DFT results

Formula	Case	Method	Remark	Result
dehydrated amorphous SiO2 with strained, exposed Si sites and 1.4 free OH/nm²	surface Si atom (bonded to 4 O, and to N of the adsorbate; 1.5 Å below the adsorbate-free surface's top heavy atom) beside intact adsorbed imidazole, adsorbate coverage of 0.69 per nm²	HSE06 ΔSCF on r2SCAN+rVV10 geometries	its lab check passed, but had no case like this; one small patch, and a learned potential made the glass; the surface is metastable, as it has a lower form	silicon 2p3/2 ionisation energy referred to the adsorbate-free surface's vacuum level after calibration against a single measured line 109.25 eV; silicon 2p3/2 core-electron binding energy shift (ΔCEBE) from the same level in the substrate 0.40 eV
a-HfO2 with an OH site density of 6.7 sites/nm²	reaction O-H* + Ru(EtCp)2 → O-Ru(EtCp)* + EtCpH (Ru(EtCp)2 = bis(ethylcyclopentadienyl)ruthenium) at a full inhibitor layer of ethanol (bound by EtOH + OH* → C2H5O* + H2O; 5.9 per nm²), less one molecule per cell,, simulation cell cross-section 1.19 nm²	ωB97M-V//r2SCAN+rVV10	not checked against measurements; one patch of a glass that a learned potential made	final-state energy with products adsorbed, relative to reactants at infinite separation 1.81 eV; reaction energy from the separated reactants to the separated products 2.67 eV
amorphous-phase InGaZnO4	In atom (neighbours O at 2.13, 2.14, 2.19, 2.27, 2.30 and 2.34 Å; nearest metal Zn at 3.09 Å; 4.17 Å from the defect) at interstitial H (charge 0; as H on metal; nearest metals Zn at 1.6 Å, In at 2.0 Å, Zn at 2.5 Å, Zn at 2.7 Å and Ga at 3.0 Å)	LAK on r2SCAN geometries	a learned potential made the glass; the structure isn't a minimum in HSE06; this form is never the stable one in HSE06	s-like net spin within the atom's PAW radius -0.001 electrons; p-electron spin moment of the atom within its PAW sphere -0.001 electrons; d-projected spin population within the atomic PAW sphere 0.000 electrons
pristine Ru(0001)	methoxo(methyl)bis(methylcyclopentadienyl)hafnium adsorbed on a full inhibitor layer of acetic acid (bound by AcOH → C2H3O2* + ½ H2; 7.6 per nm²), simulation cell cross-section 1.57 nm²	rev-vdW-DF2//r2SCAN+rVV10	not checked against measurements	molecular adsorption energy (negative if bound) -0.49 eV
polar orthorhombic (Pca21) HfO2 with Al on 6.25% of the cation sites and compensating vacancies on 1.56% of the O sites	Hf30Al2O63 SQS supercell, one configuration, matched to the polar phase's (111) plane at +1% biaxial strain, own lowest-energy orientation	r2SCAN+rVV10	-	cell volume divided by the number of cation sites 33.15 Å3; average in-plane normal stress, (σ_1 + σ_2)/2, tension positive 2.7 GPa
the reaction RhF2* + H* → RhF* + HF* on Al/Rh-terminated RhAl(110)	-	harmonic transition-state theory on RPBE//rev-vdW-DF2	only an estimate, as no saddle converged; further bonds break past the saddle	log10(k_f/s⁻¹) at 200 °C, per site at unit coverages -0.4; log10(k_f/s⁻¹) at 300 °C, per site at unit coverages 2.2; log10(k_f/s⁻¹) at 400 °C, per site at unit coverages 4.0; log10 k_b (s⁻¹ per site, unit coverages) at 300 °C 7.7
pristine Mo(110)	reaction ZnEt2 → ZnEt* + Et* (ZnEt2 = diethylzinc), 1.12 nm² surface unit cell, gas-phase pressure of 10 Pa	transition-state theory on r2SCAN+rVV10	this method missed its lab check on sticking probabilities; the saddle may be that of another motion	log10 of the net turnover frequency in s⁻¹ at 150 °C, neglecting competing reactions 4.4; log10 of the net turnover frequency in s⁻¹ at 250 °C, neglecting competing reactions 4.3; log10 of the net turnover frequency in s⁻¹ at 350 °C, neglecting competing reactions 4.3; log10 of the net turnover frequency in s⁻¹ at 450 °C, neglecting competing reactions 4.1
amorphous In-Ga-Zn oxide (In:Ga:Zn = 5:1:3)	Ga atom (bonded to 4 O; 3.21 Å from the defect) at interstitial H (charge -1; as H on metal; nearest metals Zn at 1.7 Å, In at 1.8 Å, Zn at 2.6 Å, Zn at 3.1 Å and Ga at 3.2 Å)	LAK on r2SCAN geometries	such values missed their lab check; a learned potential made the glass; usually not the lowest form at this charge	quadrupole interaction constant C_Q of the ⁷¹Ga nucleus 12.1 MHz
the aqueous equilibrium [Mg(H2O)6]²⁺ + H2PO4⁻ ⇌ [Mg(H2PO4)(H2O)5]⁺ + H2O	ligand, in any protonation state: phosphate	r2SCAN-D4/SMD//B3LYP-D4 with 12 explicit outer waters	the same calculation in ωB97M-V/SMD missed its lab check; the method's mean absolute error on like measurements is 1.9 log units	decadic logarithm of the complexation constant at 25 °C 0.9
HfCl4 adsorbed on amorphous Si3N4 with 4.3 NH2 and 4.3 NH per nm²	coverage 0.86 per nm², intact	r2SCAN+rVV10	one small patch, and a learned potential made the glass; the surface is metastable, as it has a lower form	net QTAIM charge of the adsorbate -0.20 e; change in vacuum level on adsorption 1.71 eV
Si(100)-(2×1), with one F on each dimer atom	etch step F2(g) → F (on a further Si and a further Si) + F (on its neighbour Si), with the surface's Si-Si parted (the first reaction of F2 near the Si-Si dimer bond of (*Ge)(*Si)(*SiF)SiF; Ge in place of one of the site's Si neighbours), 1.18 nm² cell	r2SCAN+rVV10	-	zero-point energy correction to the pre-reaction adsorption energy 0.03 eV; zero-point energy correction to the reaction energy, from separated reactants to product 0.05 eV
amorphous Al2O3 with 7.2 OH per nm²	reaction O-H* + MoO2Cl2 → O-MoO2Cl* + HCl at a full inhibitor layer of hexafluoroacetylacetone (enol) (bound by Hhfac + OH* → C5HO2F6* + H2O; 2.7 per nm²), 1.11 nm² cell, gas at 10 Pa	transition-state theory on HSE06-D3(BJ)//r2SCAN+rVV10	not checked against measurements; one patch of a glass that a learned potential made; the slab has a lower form; with estimated vibrations	log10 of the net turnover frequency in s⁻¹ at 250 °C, neglecting competing reactions -10.5; log10 of the net turnover frequency in s⁻¹ at 400 °C, neglecting competing reactions -8.4; log10 of the net turnover frequency in s⁻¹ at 550 °C, neglecting competing reactions -7.0